DFT results

HSE gives Ag₂SnSeS₂ [Cmc2₁] a calculated E_g (direct) of 1.14 eV, a density of 5.10 g/cm^3 and a decomposition energy (negative if stable) of 1 meV/atom.
r²SCAN+rVV10 predicts that SrBiO3 [P21/c] has a bulk modulus of 125 GPa.
r²SCAN gives a (100)-oriented surface of Tb₄RuTe [Pnma] a workfunction of 2.85 eV.
r²SCAN+U gives La₂NiTiO₆ [P2₁/m] a shear modulus of elasticity of 82 GPa and a modulus of elasticity in tension of 210 GPa.
Meep, on r²SCAN predicts that YPb₃ [Pm3̄m] has a WGP extinction ratio at 365 nm of 26.2 dB and a wire-grid transmittance T at λ = 365 nm of 70 %.
HSE06+D3 gives Al₂GeSe [I4̄2d] an average volume per atom of 22.9 Å³ per atom.
strained cells' levels (r²SCAN, without spin-orbit coupling) predicts that Zn₂GeSiAs₄ [I4̄] has a deformation potential constant E_1 for electrons of 4.2 eV.
DD-r²SCANH with spin-orbit coupling gives Ca₂La₂MgTi₃O₁₂ [P1̄] an offset of the lowest direct gap above the band gap computed with DD-r²SCANH of 0.00 eV.
When SnSe (Pnma) is measured, the smallest direct gap is 1.3 eV. HSE gives β-tin selenide [Cmcm] a calculated E_g (direct) of 0.72 eV.
Boltzmann equation in the hybrid HSE06 predicts that SrLaZnRuO₆ [P2₁] (temperature: 300) (remark: without scattering by spins) has a mean phonon thermal conductivity at 300 K from Boltzmann transport with the HSE06 hybrid functional of 3.03 W/m·K, a lattice thermal conductivity along the least conductive direction at 300 K (BTE, HSE06) of 2.76 W/m·K and a ratio of maximum to minimum directional lattice thermal conductivity at 300 K from the Boltzmann transport equation with HSE06 of 1.15.
HSE gives AgAlGeSe₄ [I4̄] a calculated E_g (direct) of 2.51 eV.
r²SCAN gives Sc₃GeS₂ [C2/m] a formation enthalpy of -1.76 eV/atom.
HSE predicts that β-lutetium borate has a calculated E_g (direct) of 7.30 eV and a calculated band gap in the presence of spin-orbit coupling of 6.94 eV.
harmonic phonons (r²SCAN+U, with PBEsol+U's Born charges) predicts that spinel nickel germanate has a minimum Γ-point optical phonon frequency using r2SCAN with a Hubbard U correction (imaginary modes negative) of 167 cm-1, a highest zone-centre mode frequency from r²SCAN+U, neglecting LO–TO splitting of 755 cm-1, a wavenumber of the softest cell-doubling mode from r²SCAN+U (negative when imaginary) of 120 cm-1, a lowest phonon frequency ω_min in r2SCAN+U (negative if imaginary, otherwise set to 0) of 0 cm-1, a highest r2SCAN+U phonon frequency of 770 cm-1 and an average phonon frequency (r2SCAN+U) of 386 cm-1.
r²SCAN predicts that a (001)-oriented surface of Ho₂V₂C₃ [C2/m] has a workfunction of 3.99 eV.
r²SCAN predicts that BaNd2ZnS5 [I4/mcm] has a density of 5.10 g/cm^3 and a decomposition energy (negative if stable) of 14 meV/atom.